With r²SCAN+rVV10, we obtain for a Cl atom (in Cl3Zr; bonded to Zr, and to Zn of the surface; one of 2 alike) of the adsorbed product of the step O-H* + ZrCl4 → O-ZrCl3* + HCl on ZnO(0001) (wurtzite, hydroxylated, 5.6 bridging OH/nm²) (adsorption density 0.92 nm⁻²) (remark: the slab has an unscreened polarization field; the product may have lower forms) a d_Cl-Zr of 2.63 Å, an interatomic distance of the Cl-Zn bond (adsorbate to substrate) of 2.46 Å and a height h above the top non-H atom of the adsorbate-free slab of 1.2 Å.
Calculations on a Cl atom (bonded to Zr; one of 3 alike) of intact adsorbed ZrCl4 on Al₂O₃ (amorphous, 7.2 surface F per nm²) (adsorption density 0.90 nm⁻²) with r²SCAN+rVV10 (remark: one small patch, and a learned potential made the glass; the surface is metastable, as it has a lower form; a bond of the surface opens) yield a d_Cl-Zr of 2.31 Å and a height h above the top non-H atom of the adsorbate-free slab of 3.0 Å.